Simulation summary

With PBE0-D3(BJ)/SMD//B3LYP-D4, we obtain for the aqueous cleavage of the In-O bond of InF2(H2O)-OIn(OH)2(H2O) (a cluster model of In2O3) by water (3 further explicit waters, in pure water, hydrolysis) (remark: this method missed its lab check; includes the metal's uptake of water; the metal may hold too few waters; forms with a further bridge, which can be much lower, were left out) a free energy of the pre-reaction complex with respect to the isolated reactants at 25 °C of -60.7 kJ/mol, a free energy barrier to In–O bond breaking measured from the isolated reactants at 25 °C of -23.3 kJ/mol and a Gibbs free energy change from the separated reactants to the product complex at 25 °C of -32.1 kJ/mol.

Calculations on a Si dopant on a Sb site (Si_Sb) in stibnite antimony trisulfide [Pnma] (at the 4c position, 5 × S at ⟨d⟩ = 2.70 Å) with r2SCAN+rVV10 with HSE06 band edges (remark: this method missed its lab check) yield a highest stable defect charge state of 1 e and a lowest stable net charge of -1 e.

Calculations on an O vacancy neighboring a Hf dopant on an In site (V_O–Hf_In) in cubic indium oxide (6-fold O-coordinated In site, mean distance 2.19 Å, total magnetic moment 1 μB for q = +2 and 0 μB for q = +1) with r²SCAN (remark: the pair isn't bound at some charges; the host also self-traps holes; such energies were too low in their lab check) yield a vertical emission energy for radiative capture of a hole by the defect in charge state +1 of 1.00 eV.

Calculations on a P vacancy neighboring a Mg dopant on a Ga site (V_P–Mg_Ga) in zinc-blende gallium phosphide (charge -3, spin 1/2, about Cs symmetry, nucleus: P with 3 Ga at 2.33 to 2.34 Å and 1 Mg at 2.59 Å, 4.28 Å from the atom with the most spin, mean of 2 alike) with HSE yield a spin density integrated over the atom's Voronoi cell of 0.008 electrons, a net s-electron spin within the atom's projector augmented-wave sphere of 0.001 electrons and a p-orbital spin population in the atom's PAW sphere of 0.004 electrons.

With CCSD(T)//ωB97X-D3(BJ), we obtain for the gas-phase dissociative electron attachment e⁻ + TeMe(OSiMe3) → Te(OSiMe3) + CH3⁻ (remark: not checked against measurements) a thermodynamic threshold (T = 0 K) of 2.18 eV.

With PBEsol on r2SCAN geometries, we obtain for Y on Ta's site in amorphous Ta2N (mean over sites) (remark: not checked against measurements; a learned potential made the glass; only 1 site gave a value; sites were chosen for an easy hop of the host's atom) a defect-pair binding energy with a neighbouring V_Ta (positive: attractive, negative: repulsive) of 0.72 eV.

With r2SCAN on r2SCAN+rVV10 geometries, we obtain for an O atom (bonded to Ru, and to P of the surface; one of 2 alike) of intact adsorbed RuO4 on bare (110) face of InP (coverage 0.68 × 10¹⁴ cm⁻²) (remark: partly dissociated, with a bond stretched by over 18%; at best metastable, as a reacted form is lower) a ground-state Bader charge of O of -1.31 e, a Bader charge of O with the core hole (hole charge included) of -0.83 e and an adsorbate Bader electron gain in the core-hole state (overstates charge transfer) of 0.40.

With HSE, we obtain for the H interstitial neighboring a Si vacancy (Hᵢ–V_Si) in alpha-quartz silica (total magnetic moment 1 μB for q = 0 and 0 μB for q = -1, metastable configuration at q = -1) a mass-weighted structural difference ΔQ = (Σ mi ΔR_i²)^½ between charge states 0 and -1 of 3.82 amu^½ Å and a maximum ionic displacement between the 0 and -1 charge states of 0.47 Å.

With transition-state theory with Eckart tunneling on ωB97M-V//ωB97X-D3(BJ), we obtain for the gas-phase protolysis of cyclopentadienylindium(I) with CH₃OH to In(CH₃O) + CpH (remark: this method missed its lab check on rates) a log₁₀[k∞(100 °C)/(cm³ molec⁻¹ s⁻¹)] of -22.5, a log₁₀[k∞(200 °C)/(cm³ molec⁻¹ s⁻¹)] of -20.6, a log₁₀[k∞(300 °C)/(cm³ molec⁻¹ s⁻¹)] of -19.3 and a log₁₀[k∞(400 °C)/(cm³ molec⁻¹ s⁻¹)] of -18.4.

With CCSD(T)//ωB97X-D3(BJ), we obtain for the gas-phase protolysis B(CH3)3 + CH3C(O)OH → B(CH3)2(OC(CH3)(O)) + CH4 a ΔH_rxn at 298 K of -112.9 kJ/mol.

With r2SCAN+rVV10, we obtain for the removal of one surface atom as SiI4(g) on I-covered CoSi₂(111), Si-Co-Si trilayer terminated (8.2 I per nm², starting from the bare surface) (periodic surface cell, 1.10 nm² in area) (remark: not checked against measurements; an upper bound) an E_removal (easiest site found, any ligands from the surface) of 3.87 eV.

With HSE06 on r2SCAN geometries, we obtain for an In atom (bonded to 4 O; to 5 O without the defect; 3.29 Å from the defect) at interstitial H (charge -1; as H on metal; nearest metals Zn at 1.7 Å, In at 2.0 Å, Ga at 3.0 Å, In at 3.3 Å and Zn at 3.4 Å) in amorphous In-Ga-Zn-O (In:Ga:Zn = 3:2:1) (remark: such values missed their lab check, which had only other elements; a learned potential made the glass; usually not the lowest form at this charge; includes a lasting rearrangement of the glass) an indium-115 quadrupolar coupling C_Q of 312 MHz.

Calculations on one Kr atom in Al₂SiO₅ in the amorphous state (at one cell's bottleneck, in a ring of 3 Al, 3 Si and 6 O atoms, centred 2.19 Å from the nearest atom of the undisturbed glass, closest contact Kr to O 2.56 Å) with r2SCAN+rVV10 (remark: a learned potential made the glass; bonds of the glass change) yield a hop distance over the barrier of 6.4 Å, a maximum net displacement of a glass atom in the jump over the barrier of 1.1 Å, a barrier height of that single hop above the higher of its two minima, at coarser numerical settings of 0.62 eV and an Em of that single hop from its lower-energy site (coarser settings) of 2.38 eV.

Calculations on O trapped at a vacancy of B in zirconium diboride (ZrB₂) [P6/mmm] (B vacancy creation plus O insertion beside 1 B, chemical potentials set by O₂ gas and pure boron) with r²SCAN (remark: not checked against measurements) yield a solution energy without ZPE correction of 1.40 eV and a solution energy E_sol including zero-point energy of 1.44 eV.

Calculations on ruthenium (Ru) [Fm3̄m] (uniaxial strain ⊥ (100), zero transverse strain) with r²SCAN (remark: run without spin, though a magnetic state lies lower at the highest stress; past the first instability in r2SCAN) yield a true tensile stress σ at ε = 27% of 56.8 GPa, a true tensile stress σ at ε = 30% of 55.9 GPa and a true tensile stress σ at ε = 33% of 54.3 GPa.

Calculations on interstitial H in amorphous InGaZnO4 of low density (5.53 g/cm³) (168-atom sample no. 3) with DD-PBE0 + transition-state theory with r2SCAN prefactors (remark: a learned potential made the glass; the activation energy is too high, to judge by measurements) yield a log₁₀ Dq (cm² s⁻¹), q = +1, at 100 °C of -19.1, a log₁₀ Dq (cm² s⁻¹), q = +1, at 200 °C of -15.6 and a log₁₀ Dq (cm² s⁻¹), q = +1, at 300 °C of -13.4.

Calculations on a C atom (in C8H25HfN4; bonded to 3 H and N; one of 8 alike) of reacted Hf(NMe2)4 (split into C6H18HfN3 (on O) and C2H7N (with H from the slab, with no bond to the surface)) on AlN(101̄0) with one OH on each surface Al atom and one H on each surface N atom (coverage 1.08 × 10¹⁴ cm⁻²) with r2SCAN ΔSCF on r2SCAN+rVV10 geometries (remark: its lab check passed, but had no case like this; the surface is metastable, as it has a lower form; other products may be lower) yield a C 1s binding energy (referenced to the vacuum level of the adsorbate-free surface, calibrated to one measured line) of 289.89 eV.

Calculations on a Te dopant on an As site (Te_As) in B3 aluminum arsenide (charge +1, atom: As with 4 Al at 2.43 to 2.46 Å, 4.1 Å from the defect) with HSE06 ΔSCF on r2SCAN geometries (remark: such values missed their lab check; one k-point can split like atoms by about 0.3 eV) yield an EB(As 3d) − EB(As 3d, perfect crystal) of 0.35 eV.

With HSE06 on r2SCAN geometries, we obtain for an O atom (bonded to 2 Ga and 1 Zn; 3.31 Å from the defect) at an O vacancy holding one H (charge +1; as H on metal; the missing O was bonded to 3 Ga; nearest metals Ga at 1.8 Å, Ga at 1.8 Å, Ga at 2.0 Å, Zn at 2.9 Å and Ga at 3.0 Å) in amorphous gallium-zinc oxide (5:1 Ga:Zn) (remark: such values missed their lab check; a learned potential made the glass) an oxygen-17 quadrupolar coupling C_Q of 4.73 MHz.

Calculations on the Ni cluster of 6 atoms on β-Si₃N₄(101̄0) carrying 4.5 NH₂/nm² and 4.5 NH/nm² (non-reacted adsorption configuration) with HSE06+D3(BJ)//r2SCAN+rVV10 (remark: the same calculation in r2SCAN+rVV10 missed its lab check; an atom lies within the surface; the program warned about an electronic state; the flat form isn't level) yield a flat-lying to heaped or upright conversion energy of -0.55 eV.

Calculations on C on O's site with added H near the interface of amorphous Al2O3 on β-Ga2O3(-201) (0.8 Å into the β-Ga2O3 from interface 1) with r²SCAN (remark: one site in one model; not checked against measurements) yield a binding energy (positive if bound) relative to interstitial H 4.3 Å into the β-Ga2O3 (Fermi level at the CBM of β-Ga2O3) of 2.16 eV.

Calculations on one F atom on free-standing monolayer 1H-WS2 with two S vacancies, one in each face and as close as they can be with r2SCAN+rVV10 (remark: barely checked against measurements) yield a binding energy at the most stable site (relative to the free atom, positive if bound) of 4.16 eV, a relative energy at the most stable site, ½ F₂ reference of -3.31 eV and an energy relative to an adatom on the pristine sheet, at its deepest site of -2.84 eV.

Calculations on oxygen ingress at the (100) face of rhodium (1.7 × 10¹⁴ O atoms/cm², migration from the most favorable site no deeper than 2.15 Å to the most favorable one 2.15–4.3 Å deep) with r2SCAN+rVV10 on rescaled rev-vdW-DF2 geometries (remark: not checked against measurements; the saddle leads to a state with a displaced host atom; not the effective barrier, as the route passes a lower minimum that would trap the atom) yield an ETS − EIS without zero-point energy of 2.36 eV.

With ωB97M-V/SMD//B3LYP-D4, we obtain for the intermediate in the aqueous cleavage of the Si-H bond of Si(OSiH3)2(SiH3)-H (a cluster model of silicon's native oxide) by HF2⁻ with NH4⁺ (3 further explicit waters, etchant at 1 mol/L, its parts already together, associative path; at this point: adduct) a bond order (Wiberg) of the Si–H linkage to the departing fragment of 0.87, a q_IAO(central Si) of 1.22 e, an IAO atomic charge on the departing H atom of -0.20 e and a WBI(Si–F, new bond) of 0.37.